Simulation summary

1. TaP (space group I41md), free-standing 1.14 nm thick (001) film, 8 atomic layers, unlike faces with the top one Ta-terminated, with 9 Cl atoms/nm² adsorbed in an ordered layer on the top face, 300 K, current along the less conductive in-plane <100> axis: PBEsol + non-self-consistent spin-orbit coupling on rescaled r2SCAN geometries (remark: not checked against measurements; for the clean film: functionals differ widely on its moments) ballistic conductance normalised by that of the bare film for the same transport direction 0.584
2. titanium disilicide (TiSi2) (space group #70), substrate-free layer, 1.24 nm thick, parallel to the (111) plane, with a the shortest axis and c the longest, 20 atomic layers, both faces Si-terminated and cut 0.28 Å above the next Si layer, with 4.4 Cl atoms/nm² adsorbed in an ordered layer on the top face, 300 K, current along [1-10]: PBEsol on rescaled r2SCAN geometries (remark: not checked against measurements; for the clean film: partly reconstructed from the ideal cut) ballistic conductance normalised by that of the bare film for the same transport direction 0.916